- aluminium tantalate (No. 15): HSE03 (remark: doubtful) calculated E$_{gap}$ 5.07 eV
- MgMnC$_2$O$_6$ (No. 148), -0.5% biaxial strain in the (10-10) plane: M08-SO largest local spin magnetic moment μ$_{spin}$ 4.596 μ_B